Calculated properties

crystal	space group	system	theory	remark	result
Ti4CoNiAl5	Pm	-	r2SCAN	-	D_calc 4.382 g cm⁻³; average nearest-neighbor distance ⟨dNN⟩ 2.506 angstrom; a 6.799 angstrom; lattice parameter b 2.969 angstrom; length of lattice vector c 8.360 angstrom; lattice angle β of the conventional cell 94.39 deg
YRhAl4Ge2	R-3m	(11-20) slab, 4.1 Å thin film	PBEsol	-	surface energy γ 1.29 J/m2
Ru3Co2Ni	P3m1	-	MACE-MPA-0 (machine-learned potential)	without LO-TO splitting	top zone-centre optical mode 251 cm⁻¹
β-CdC2O4	-	Si_C defect, 12.5% Si-doped	HSE06	-	calculated width of the largest electronic gap close to EF 4.377 eV; calculated energy gap between occupied and unoccupied states 4.377 eV